First-principles data

Na3MnNp2N6 (sodium manganese neptunium nitride) (No. 12); DFT (r2SCAN); mean atomic volume: 13.3 Å³/atom
ScMgAu4 intermetallic (No. 12); DFT (r2SCAN); bulk modulus B_0: 116 GPa